Calculated properties

crystal; symmetry; case; functional; remark; result
nine-layer rhombohedral BaRuO₃; -; +1% isotropic strain within the (0001) plane; MS1; -; electronic density of states near the Fermi level (within about 0.4 eV) 0.593 states/eV per atom
Mg₅Ni₆Al; Immm, no. 71; in the unit cell of Mg₅Pt₆Al; HSE06; -; electronic density of states near the Fermi level (within about 0.4 eV) 0.306 states/eV per atom
Y₅ScNi₂Zn₄; C2/m, no. 12; +1% isotropic strain within the (001) plane; HSE06; -; "electronic density of states near the Fermi level (within about 0.4 eV) 0.529 states/eV per atom; strain-induced change in total energy 1.595 meV atom⁻¹; average in-plane stress (σ_xx + σ_yy)/2 (tensile > 0) 1.285 GPa"
PbSi₅; Fmm2, no. 42; under uniaxial strain of -1% in the [100] direction; AM05; -; electronic density of states near the Fermi level (within about 0.4 eV) 0.134 states/eV per atom
NbP₆O₁₂; R3̄, no. 148; +1.2% isotropic strain within the (0001) plane; rev-vdW-DF2; -; "electronic density of states near the Fermi level (within about 0.4 eV) 0.279 states/eV per atom; strain-induced change in total energy 0.125 meV atom⁻¹; average in-plane stress (σ_xx + σ_yy)/2 (tensile > 0) 0.427 GPa"
Al₃Ga₄N₄P₃; Imm2, no. 44; -; LDA; doubtful; electronic density of states near the Fermi level (within about 0.4 eV) 0.076 states/eV per atom
AlB2-type VB₂; P6/mmm, no. 191; in the unit cell of MnB₂; HSE06; -; electronic density of states near the Fermi level (within about 0.4 eV) 0.257 states/eV per atom
LaLuP2; R-3m; -; PBEsol; -; electronic density of states near the Fermi level (within about 0.4 eV) 0.156 states/eV per atom